DFT results

At the PET-OMat-S+D3(BJ) (machine-learned potential) level, an isolated sheet of monoclinic ordered Hf0.5Zr0.5S2 (C2/m, No. 12) (2 ML) shows a cleavage energy of 0.43 J/m2.